Calculations on orthorhombic HfMo₂N₂ [Immm] with HSE06 yield a DOS within ~0.2 eV of E_F of 0.328 states/eV per atom.
With optPBE-vdW, we obtain for FeCoPt5 [R3m] (+1.5% uniaxial strain along [0001]) a DOS within ~0.2 eV of E_F of 0.997 states/eV per atom, a spin polarization near the Fermi level of -22.38 % and a maximum spin magnetic moment on a single atom of 2.902 μ_B.
Calculations on monoclinic RuPd₅ [C2/m] with r2SCAN-L yield a DOS within ~0.2 eV of E_F of 1.688 states/eV per atom.
With HSE06, we obtain for Co2ZrSi2 [I4/mmm] (-1% uniaxial strain along [100]) a DOS within ~0.2 eV of E_F of 0.285 states/eV per atom.
With HSE06, we obtain for Co2CuAl3 [P4/mmm] a DOS within ~0.2 eV of E_F of 0.256 states/eV per atom.
Calculations on tetragonal UAsTe [I4/mmm] with r2SCAN yield a DOS within ~0.2 eV of E_F of 0.928 states/eV per atom, a spin polarization near the Fermi level of 79.10 % and a maximum spin magnetic moment on a single atom of 2.342 μ_B. In the lab, UAsTe (I4/mmm) shows an ordered moment of 1.29 μB (for U, neutron diffraction).
Calculations on rhombohedral Y₄Ag₂ZnGa [R3̄m] (+2.25% [11̄00]/[112̄0] shear strain) with PBEsol yield a DOS within ~0.2 eV of E_F of 0.928 states/eV per atom, an energy relative to the unstrained structure of 1.091 meV atom⁻¹ and a shearing stress of 0.704 GPa.
Calculations on cubic WIr₃ [Pm3̄m] with PBEsol yield a DOS within ~0.2 eV of E_F of 0.691 states/eV per atom and an average v_F of 4.674 10⁵ m/s.
Calculations on orthorhombic TiNiGeSi [Pmn2₁] with PBEsol yield a DOS within ~0.2 eV of E_F of 0.324 states/eV per atom.
With LDA (VWN), we obtain for orthorhombic Nb₅Ir [Cmmm] (at 12 GPa) a DOS within ~0.2 eV of E_F of 0.582 states/eV per atom.
With vdW-DF-cx, we obtain for CdO [Pm-3m] (at 12 GPa) a DOS within ~0.2 eV of E_F of 0.222 states/eV per atom and an average v_F of 1.698 10⁵ m/s.
Calculations on orthorhombic SrPdIrAl₅ [Imm2] with vdW-DF2 yield a DOS within ~0.2 eV of E_F of 0.400 states/eV per atom.